Simulation summary

Compound & Symmetry & Method & Result \\
\hline
ScMgGaSn & Pmmm & DFT-r2SCAN & V_zz(Sc) 0.46 ×10²¹ V/m²; scandium electric field gradient (EFG) asymmetry parameter 0.44; absolute value of eQV_zz/h at the scandium nucleus 2.46 MHz; highest pure quadrupole resonance frequency of scandium 0.517 MHz; V_zz(Mg) 0.63 ×10²¹ V/m²; magnesium electric field gradient (EFG) asymmetry parameter 0.15 \\
Sc₃NiGe₃ & C2/m & DFT-r2SCAN & bare Drude plasma energy 2.58 eV; lowest principal unscreened plasma frequency 2.28 eV; energy of the lowest-lying plasmon 16.13 eV; solar energy absorption of an opaque layer 50 %; VLT (10 nm film) 30 %; hyperbolic bandwidth 0.00 eV \\
La2RhAgAu & P21/m & DFT-r2SCAN & ε″ (interband, 3 eV) 13; ε″ (interband, 5 eV) 6.8 \\
Ti₂MoRh & P4/mmm & DFT-r2SCAN & reflectance at 450 nm 52 %; reflectance at 550 nm 58 %; reflectance at 633 nm 63 %; reflectance at 650 nm 64 % \\
Na2HI & P4/nmm & DFT-HSE06 & calculated minimum vertical gap between the valence and conduction bands 5.05 eV; calculated band gap with SOC 4.88 eV; calculated SOC-corrected minimum direct gap 4.89 eV \\
ErAgSi & P-62m & DFT-r2SCAN & ε″ (interband, 0.5 eV) 23; ε″ (interband, 0.75 eV) 15; ε″ (interband, 1 eV) 18; ε″ (interband, 1.25 eV) 25; ε″ (interband, 1.5 eV) 22; ε″ (interband, 2 eV) 17 \\
Sr4SbAs & P4/mmm & DFT-HSE06 & calculated band gap with SOC 0.00 eV \\
CaSc₅S₆ & C2/m & DFT-r2SCAN & shortest Sc–S bond length 2.59 Å; shortest Ca–S bond length 2.69 Å \\
Sc₄SiAsSe₂ & P2/m & DFT-r2SCAN & ω_p 3.74 eV; rms Fermi velocity ⟨v_F²⟩^(1/2) 6.54 ×10⁵ m/s; interconnect figure of merit ρλ 23.2 ×10⁻¹⁶ Ω m²; minimum plasma frequency 3.57 eV; highest plasma frequency ω_p in any direction 3.83 eV; ρ × λ (best axis) 22.3 ×10⁻¹⁶ Ω m² \\
La₃Cr₂AmV₂O₁₂ & P2 & r²SCAN+U & absolute value of the spin moment μ_S at the Cr site (SOC included) 2.34 μB; absolute value of the spin moment μ_S at the Am site (SOC included) 5.43 μB; absolute value of the spin moment μ_S at the V site (SOC included) 1.41 μB \\
Li₂MnVF₆ & R3 & r²SCAN+U & magnetic polarization J 0.21 T \\
Mg₂HfSn & P4/mmm & DFT-r2SCAN & ε″ (interband, 3 eV) 14; ε″ (interband, 5 eV) 9.4 \\
Ti₄Mo₃Ga & Pmmm & DFT-r2SCAN & bare Drude plasma energy 4.69 eV; lowest principal unscreened plasma frequency 3.04 eV; energy of the lowest-lying plasmon 14.95 eV; plasmonic quality factor −ε_1/ε_2 at 633 nm 0.04; solar energy absorption of an opaque layer 37 %; VLT (10 nm film) 17 % \\
MgMn₄Rh₅ & P4/mmm & DFT-r2SCAN & Bader volume averaged over Mg sites 5.1 Å³; Bader volume averaged over Mn sites 10.4 Å³; Bader volume averaged over Rh sites 18.7 Å³ \\
Ba4As2S & Fd-3m & r²SCAN+rVV10 & shortest Ba–S bond length 3.13 Å; shortest Ba–As bond length 3.25 Å \\
AgCuPtF6 & P42nm & r²SCAN shifted to the HSE06 gap & refractive index n (λ → ∞) 2.74; high-frequency dielectric constant 7.49; index of refraction n for 589 nm light 2.74; birefringence in the long-wavelength limit 0.384; birefringence at 589 nm 0.516; optical absorption edge at 1 μm⁻¹ (direct transitions only) 1.39 eV \\